amorphous InGaZnO4 of low density (4.75 g/cm³), O atom (neighbours Zn at 1.79 Å (which has 3 O), Ga at 1.87 Å (4 O), In at 2.39 Å (6 O); 3.52 Å from the defect) at an O vacancy (charge +1; the missing O was bonded to 1 In, 1 Ga and 2 Zn; nearest metals Zn at 2.1 Å, Ga at 2.2 Å, In at 2.4 Å, Zn at 2.9 Å and Zn at 2.9 Å) by HSE06 on r2SCAN geometries (remark: not checked against measurements; a learned potential made the glass; this form is never the stable one in HSE06) => ¹⁷O a_iso -20.2 MHz, smallest-magnitude ¹⁷O A-tensor principal component -12.6 MHz, ¹⁷O hyperfine tensor eigenvalue of second-largest magnitude -12.7 MHz, ¹⁷O hyperfine tensor eigenvalue of greatest magnitude -35.2 MHz